{"formula": "amorphous HfO2 with a surface OH density of 6.7 nm⁻²", "case": "surface Hf atom (bonded to 6 O, and to F of the adsorbate; 3.3 Å below the adsorbate-free surface's top heavy atom) beside intact adsorbed CHF3, surface concentration Γ = 0.84 nm⁻²", "xc": "r2SCAN+rVV10", "remark": "one small patch, and a learned potential made the glass", "minimum bond distance r_min(Hf–O) [angstrom]": 1.97, "max. Hf-O bond distance [angstrom]": 2.24, "Hf–F bond length to the adsorbate [angstrom]": 2.69}
{"formula": "SiO2(101) (α-cristobalite, single SiOH: 4.9 nm⁻²)", "case": "Hf atom (in C12H29HfO4; bonded to 4 O, and to 2 O of the surface) of reacted Hf(OiPr)4 (turned into C12H29HfO4 (with H from the slab, on O)), surface concentration Γ = 0.61 nm⁻²", "xc": "r2SCAN+rVV10", "remark": "other products may be lower", "minimum bond distance r_min(Hf–O) [angstrom]": 1.92, "max. Hf-O bond distance [angstrom]": 2.31, "shortest Hf(adsorbate)–O(surface) bond length [angstrom]": 2.06, "longest Hf–O(surf) bond length [angstrom]": 2.46, "height h above the top non-H atom of the adsorbate-free slab [angstrom]": 1.5}
{"formula": "gaseous tetraethoxohafnium (Hf(OEt)4)", "case": "Hf atom (bonded to 4 O), isolated-molecule calculation", "xc": "r2SCAN+rVV10", "minimum bond distance r_min(Hf–O) [angstrom]": 1.91, "max. Hf-O bond distance [angstrom]": 1.92}